DFT results

## orthorhombic SrSnO2 (space group Pmmn)
the study of doping limits (r²SCAN+rVV10, against HSE06's band edges) results
n-type doping limit (E_CBM − EF): -0.47 eV
lowest Fermi level attainable by p-type doping, referenced to the VBM: 1.10 eV

## cubic ordered Mg0.125Cd0.875Te (space group F-43m)
the study of doping limits (r²SCAN+rVV10, against HSE06's band edges) results
n-type doping limit (E_CBM − EF): -0.169 eV
lowest Fermi level attainable by p-type doping, referenced to the VBM: -0.04 eV

## Zn3Te2Se (space group Cc)
the study of doping limits (r²SCAN, against HSE06's band edges) results
n-type doping limit (E_CBM − EF): 0.17 eV
lowest Fermi level attainable by p-type doping, referenced to the VBM: -0.49 eV

## orthorhombic Mg2ZnTeS2 (space group Cmc21)
the study of doping limits (r²SCAN, against HSE06's band edges) results
n-type doping limit (E_CBM − EF): 0.31 eV

## trigonal ordered Ga0.5Al0.5N (space group P3m1)
the study of doping limits (r²SCAN+rVV10, against HSE06's band edges) results
n-type doping limit (E_CBM − EF): -0.48 eV
lowest Fermi level attainable by p-type doping, referenced to the VBM: 0.20 eV
higher of the two doping limits, each measured into the gap from its band edge: 0.20 eV

## rhombohedral Bi2Se3 (space group R-3m)
the study of doping limits (r²SCAN+rVV10, against HSE06's band edges) results
n-type doping limit (E_CBM − EF): -0.312 eV
lowest Fermi level attainable by p-type doping, referenced to the VBM: -0.11 eV

## rhombohedral Ge3As2Te6 (space group R-3m)
the study of doping limits (r²SCAN+rVV10, against HSE06's band edges) results
n-type doping limit (E_CBM − EF): 0.59 eV
lowest Fermi level attainable by p-type doping, referenced to the VBM: -0.11 eV

## Ag2ZnSiS4 (space group Pc)
the study of doping limits (r²SCAN, against HSE06's band edges) results
n-type doping limit (E_CBM − EF): 1.17 eV
lowest Fermi level attainable by p-type doping, referenced to the VBM: 0.30 eV

## beta-SnS (space group Cmcm)
the study of doping limits (r²SCAN+rVV10, against HSE06's band edges) results
n-type doping limit (E_CBM − EF): -0.01 eV
lowest Fermi level attainable by p-type doping, referenced to the VBM: -0.59 eV

## double perovskite Sr2LaBiO6
the study of doping limits (r²SCAN, against HSE06's band edges) results
n-type doping limit (E_CBM − EF): 1.13 eV
lowest Fermi level attainable by p-type doping, referenced to the VBM: 1.66 eV

## monoclinic WO3 (space group P21/c)
the study of doping limits (r²SCAN, against HSE06's band edges) results
n-type doping limit (E_CBM − EF): -0.84 eV
lowest Fermi level attainable by p-type doping, referenced to the VBM: 1.55 eV

## orthorhombic Cu2ZnSnSe2S2 (space group Fmm2)
the study of doping limits (r²SCAN, against HSE06's band edges) results
n-type doping limit (E_CBM − EF): 0.35 eV
lowest Fermi level attainable by p-type doping, referenced to the VBM: 0.01 eV
lesser of the p-type doping limit above EV and the n-type doping limit below EC: 0.01 eV

## cubic Ba4TiP4 (space group P-43n)
the study of doping limits (r²SCAN, against HSE06's band edges) results
n-type doping limit (E_CBM − EF): -0.08 eV
lowest Fermi level attainable by p-type doping, referenced to the VBM: 0.22 eV
lesser of the p-type doping limit above EV and the n-type doping limit below EC: -0.08 eV

## tetragonal Cu2MgGeTe4 (space group I-42m)
the study of doping limits (r²SCAN+rVV10, against HSE06's band edges) results
n-type doping limit (E_CBM − EF): 0.49 eV
lowest Fermi level attainable by p-type doping, referenced to the VBM: -0.07 eV

## orthorhombic CuCdVO4 (space group Cmcm)
the study of doping limits (r²SCAN, against HSE06's band edges) results
n-type doping limit (E_CBM − EF): 1.40 eV
lowest Fermi level attainable by p-type doping, referenced to the VBM: -0.15 eV

## Cu3AsS4 (space group I-42m)
the study of doping limits (r²SCAN+rVV10, against HSE06's band edges) results
n-type doping limit (E_CBM − EF): 0.07 eV
lowest Fermi level attainable by p-type doping, referenced to the VBM: -1.09 eV

## cubic CdPo (space group F-43m)
the study of doping limits (r²SCAN+rVV10, against HSE06's band edges) results
n-type doping limit (E_CBM − EF): -1.03 eV
lowest Fermi level attainable by p-type doping, referenced to the VBM: -0.13 eV

## tetragonal Sr2Zn3As2O2 (space group I4/mmm)
the study of doping limits (r²SCAN, against HSE06's band edges) results
n-type doping limit (E_CBM − EF): 0.40 eV
lowest Fermi level attainable by p-type doping, referenced to the VBM: 0.05 eV

## wurtzite InSb (space group P63mc)
the study of doping limits (r²SCAN+rVV10, against HSE06's band edges) results
n-type doping limit (E_CBM − EF): -0.71 eV
lowest Fermi level attainable by p-type doping, referenced to the VBM: -0.77 eV
lesser of the p-type doping limit above EV and the n-type doping limit below EC: -0.77 eV

## BaAs2S4 (space group P21/c)
the study of doping limits (r²SCAN+rVV10, against HSE06's band edges) results
n-type doping limit (E_CBM − EF): 1.13 eV
lowest Fermi level attainable by p-type doping, referenced to the VBM: 0.49 eV
lesser of the p-type doping limit above EV and the n-type doping limit below EC: 0.49 eV

## zircon (ZrSiO4)
the study of doping limits (r²SCAN, against HSE06's band edges) results
n-type doping limit (E_CBM − EF): 0.281 eV
lowest Fermi level attainable by p-type doping, referenced to the VBM: 0.93 eV

## hexagonal La3CuSiS7 (space group P63)
the study of doping limits (r²SCAN+rVV10, against HSE06's band edges) results
n-type doping limit (E_CBM − EF): 0.33 eV
lowest Fermi level attainable by p-type doping, referenced to the VBM: -0.02 eV

## Sr4Zr4O11 (space group Pm)
the study of doping limits (r²SCAN, against HSE06's band edges) results
n-type doping limit (E_CBM − EF): 0.093 eV
lowest Fermi level attainable by p-type doping, referenced to the VBM: 0.20 eV

## monoclinic Ag2CdSiSe2S2 (space group C2)
the study of doping limits (r²SCAN+rVV10, against HSE06's band edges) results
n-type doping limit (E_CBM − EF): 0.72 eV
lowest Fermi level attainable by p-type doping, referenced to the VBM: 0.29 eV

## orthorhombic Ca3Sn2O7 (space group Cmc21)
the study of doping limits (r²SCAN, against HSE06's band edges) results
n-type doping limit (E_CBM − EF): 0.08 eV
lowest Fermi level attainable by p-type doping, referenced to the VBM: 1.82 eV

## Bi2O2(TeO3) (space group Aem2)
the study of doping limits (r²SCAN+rVV10, against HSE06's band edges) results
n-type doping limit (E_CBM − EF): 0.79 eV
lowest Fermi level attainable by p-type doping, referenced to the VBM: 1.42 eV

## tetragonal TmVO4 (space group I41/amd)
the study of doping limits (r²SCAN, against HSE06's band edges) results
n-type doping limit (E_CBM − EF): -0.87 eV
lowest Fermi level attainable by p-type doping, referenced to the VBM: 1.05 eV

## tetragonal ordered Hg0.8Cd0.2Se (space group I-4m2)
the study of doping limits (r²SCAN+rVV10, against HSE06's band edges) results
n-type doping limit (E_CBM − EF): -0.95 eV

## Sr5CaO6 (space group C2/m)
the study of doping limits (r²SCAN, against HSE06's band edges) results
n-type doping limit (E_CBM − EF): -0.20 eV
lowest Fermi level attainable by p-type doping, referenced to the VBM: 0.20 eV

## cubic ordered In0.875Al0.125Sb (space group F-43m)
the study of doping limits (r²SCAN, against HSE06's band edges) results
n-type doping limit (E_CBM − EF): -0.71 eV

## liberite (Li2BeSiO4)
the study of doping limits (r²SCAN, against HSE06's band edges) results
n-type doping limit (E_CBM − EF): 2.08 eV
lowest Fermi level attainable by p-type doping, referenced to the VBM: 1.33 eV

## SrGeSe2 (space group Pmc21)
the study of doping limits (r²SCAN, against HSE06's band edges) results
n-type doping limit (E_CBM − EF): -0.06 eV
lowest Fermi level attainable by p-type doping, referenced to the VBM: -0.05 eV
lesser of the p-type doping limit above EV and the n-type doping limit below EC: -0.06 eV